Calculated properties

SrIn2SnO6 [R-3], (11-20) surface, 5.5 Å film; r²SCAN+rVV10; surface energy: 1.2 J/m²
Sc2NiAl (110) surface [P4/mmm], film thickness 11.3 Å; mBEEF (remark: doubtful: it includes the strain energy of another functional's geometry); surface energy: 1.4 J/m²
Pt2Te (0001) surface [P6_3/mmc], film thickness 4.3 Å; DFT-HSE06 (remark: doubtful: it includes the strain energy of another functional's geometry); surface energy: 1.9 J/m²
V8Cr (100) surface [I4/mmm], film thickness 4.4 Å; HSE03 (remark: doubtful: it includes the strain energy of another functional's geometry); surface energy: 2.6 J/m²
Sc6Te2Se (010) surface [C2/m], film thickness 3.8 Å; vdW-DF-cx (remark: doubtful: it includes the strain energy of another functional's geometry); surface energy: 1.4 J/m²
LaTlSeTe (11-20) surface [R3m], film thickness 11.2 Å; DFT-r2SCAN; surface energy: 0.6 J/m²
CsScS2 (11-20) surface [P6_3/mmc], film thickness 3.8 Å; DFT-r2SCAN; surface energy: 0.3 J/m²
CaYS2 (11-20) surface [P6_3/mmc], film thickness 3.9 Å; SevenNet-0 (machine-learned potential); surface energy: 0.6 J/m²
MgPbSSe (11-20) surface [P-6m2], film thickness 8.0 Å; PET-OMat-S (machine-learned potential); surface energy: 0.2 J/m²
SnS [P4/nmm], (110) surface, 8.8 Å film; HISS (remark: doubtful: it includes the strain energy of another functional's geometry); surface energy: 0.2 J/m²
CoNi2Cu2 [P-3m1], (10-10) surface, 8.6 Å film; PET-OMat-S (machine-learned potential); surface energy: 2.2 J/m²
ZrNiGe (10-10) surface [P6_3mc], film thickness 3.5 Å; HSEsol (remark: doubtful: it includes the strain energy of another functional's geometry); surface energy: 2.4 J/m²
TaW5 (100) surface [C2/m], film thickness 4.8 Å; HSE12s (remark: doubtful: it includes the strain energy of another functional's geometry); surface energy: 4.9 J/m²
Mg2Rh3In (100) surface [Cmmm], film thickness 11.0 Å; DFT-PBEsol; surface energy: 1.8 J/m²
CdHg4STe4 [Imm2], (010) surface, 11.3 Å film; DFT-PBEsol; surface energy: 0.2 J/m²
Sc2InSe (11-20) surface [R-3m], film thickness 7.3 Å; DFT (LDA) (remark: doubtful: it includes the strain energy of another functional's geometry); surface energy: 1.2 J/m²
RuCo2Ni2Al5 [Cm], (11-20) surface, 4.1 Å film; DFT-PBEsol; surface energy: 2.2 J/m²
BeZn2Se2Te [P3m1], (11-20) surface, 4.0 Å film; DFT-r2SCAN; surface energy: 0.3 J/m²
Pb2CdS3 (001) surface [Cmcm], film thickness 11.7 Å; DFT-HSE06; surface energy: 0.1 J/m²
Y5Ir2 (001) surface [C2/c], film thickness 10.6 Å; DFT (LDA) (remark: doubtful: it includes the strain energy of another functional's geometry); surface energy: 1.5 J/m²
YNb2Ru3 (110) surface [P4/mmm], film thickness 8.9 Å; DFT-PBEsol; surface energy: 2.0 J/m²
Sc6PtSe5 [C2/m], (010) surface, 17.2 Å film; DFT-PBEsol; surface energy: 1.0 J/m²
Au2Cu8Si (100) surface [C2/m], film thickness 12.7 Å; DFT-HSE06 (remark: doubtful: it includes the strain energy of another functional's geometry); surface energy: 1.3 J/m²
Pd3Ge [Pnma], (010) surface, 7.8 Å film; DFT-HSE06 (remark: doubtful: it includes the strain energy of another functional's geometry); surface energy: 1.5 J/m²